Simulation summary

PBEsol gives Ag4CuNiSn2 (#6) a lattice constant a of 4.955 Å, a lattice constant b of 4.547 Å, a lattice constant c of 5.856 Å, a density of 9.958 g/cm³, a mean distance to the nearest neighbour of 2.771 Å and a β of the conventional cell of 90.62 °.

PBE gives Bi3V3N8 (#6) a lattice constant a of 8.031 Å, a lattice constant b of 3.326 Å, a lattice constant c of 9.223 Å, a density of 6.051 g/cm³, a mean distance to the nearest neighbour of 1.920 Å and a β of the conventional cell of 96.65 °.

PBE gives MoGeC2 (#186) (at a pressure of 6 GPa) a lattice constant a of 3.172 Å, a lattice constant c of 11.31 Å, a density of 6.494 g/cm³ and a mean distance to the nearest neighbour of 1.989 Å.

PBEsol gives Ni6GeSi (P4/mmm) (-2.4% biaxial strain in the (001) plane) a lattice constant a of 3.410 Å, a lattice constant c of 7.163 Å, a density of 9.029 g/cm³, a mean distance to the nearest neighbour of 2.411 Å, a shortest distance from Ge to its first shell of neighbours of 2.411 Å and a longest distance from Ge to its first shell of neighbours of 2.505 Å.

rev-vdW-DF2 gives FeTaS4 (#187) a lattice constant a of 3.247 Å, a lattice constant c of 11.64 Å, a density of 5.704 g/cm³, a mean distance to the nearest neighbour of 2.376 Å, a shortest distance from Ta to its first shell of neighbours of 2.460 Å and a longest distance from Ta to its first shell of neighbours of 2.460 Å.

LDA gives rhombohedral LaAlO3 (+1% biaxial strain parallel to (11-20)) a lattice constant a of 5.339 Å, a lattice constant c of 13.08 Å, a density of 6.661 g/cm³, a mean distance to the nearest neighbour of 2.009 Å, a shortest distance from Al to its first shell of neighbours of 1.887 Å and a longest distance from Al to its first shell of neighbours of 1.894 Å. In the lab, unstrained LaAlO3 (perovskite, R-3c) shows a density of 6.532 g/cm³ (from unit-cell volume). In the lab, unstrained LaAlO3 (pseudo-cubic perovskite, R-3c) shows a = 3.79 Å (single crystal, pseudo-cubic lattice parameter).

rev-vdW-DF2 predicts that ordered SnS0.5Se0.5 (#31) (-2% biaxial strain parallel to (010)) has a lattice constant a of 4.028 Å, a lattice constant b of 11.64 Å, a lattice constant c of 4.327 Å, a density of 5.703 g/cm³, a mean distance to the nearest neighbour of 2.719 Å and a shortest distance from Sn to its first shell of neighbours of 2.641 Å.

PBE gives Fe2SSe (P21/m) a lattice constant a of 6.046 Å, a lattice constant b of 3.291 Å, a lattice constant c of 6.575 Å, a density of 6.011 g/cm³, a mean distance to the nearest neighbour of 2.329 Å and a β of the conventional cell of 109.9 °.

PBE+D3(BJ) predicts that CuSe (P4/nmm) (+2.4% biaxial strain in the (001) plane) has a lattice constant a of 3.798 Å, a lattice constant c of 5.124 Å, a density of 6.403 g/cm³, a mean distance to the nearest neighbour of 2.428 Å, a shortest distance from Cu to its first shell of neighbours of 2.428 Å and a longest distance from Cu to its first shell of neighbours of 2.686 Å. As measured, unstrained CuSe (klockmannite (α), P63/mmc) has a density of 5.99 g/cm³.

PBE gives Sc2Ni5B4 (#55) a lattice constant a of 8.442 Å, a lattice constant b of 9.257 Å and a lattice constant c of 2.900 Å.

PBEsol predicts that Co2PtPd (#47) (-0.75% biaxial strain parallel to (001)) has a lattice constant a of 2.619 Å, a lattice constant b of 3.643 Å, a lattice constant c of 5.309 Å, a density of 13.75 g/cm³, a mean distance to the nearest neighbour of 2.604 Å and a shortest distance from Pd to its first shell of neighbours of 2.612 Å.

PBE+U gives Li6Cr2MnF18 (#164) a lattice constant a of 8.663 Å and a lattice constant c of 4.498 Å.

PBEsol predicts that MnGeO3 (#161) (at a pressure of 2.5 GPa) (remark: not the ground state) has a lattice constant a of 5.121 Å, a lattice constant c of 12.94 Å, a density of 5.953 g/cm³ and a mean distance to the nearest neighbour of 1.914 Å. In experiments on MnGeO3 (orthopyroxene (enstatite type), Pbca) at ambient pressure, the density is 4.777 g/cm³ (X-ray lattice constants).

PBEsol predicts that KLaC2O6 (#8) (-1.5% biaxial strain parallel to (001)) has a lattice constant a of 6.270 Å, a lattice constant b of 5.103 Å, a lattice constant c of 8.449 Å, a density of 3.762 g/cm³, a mean distance to the nearest neighbour of 1.541 Å and a shortest distance from C to its first shell of neighbours of 1.251 Å.

PBEsol predicts that CdZnSe2 (R3m) (+2% biaxial strain in the (0001) plane) has a lattice constant a of 4.214 Å, a lattice constant c of 20.14 Å, a density of 5.398 g/cm³, a mean distance to the nearest neighbour of 2.504 Å, a shortest distance from Zn to its first shell of neighbours of 2.437 Å and a longest distance from Zn to its first shell of neighbours of 2.529 Å.

r2SCAN predicts that SrTi2SnO6 (#123) (at a pressure of 3 GPa) has a lattice constant a of 3.896 Å, a lattice constant c of 7.799 Å, a density of 5.583 g/cm³, a mean distance to the nearest neighbour of 2.108 Å, a shortest distance from Sn to its first shell of neighbours of 2.755 Å and a longest distance from Sn to its first shell of neighbours of 2.773 Å.